Compound & Space group & Method & Atomic volume [Å^3/atom] \\
\hline
Ta5CrC3N3 & Imm2 & GGA-PBEsol & 11.3 \\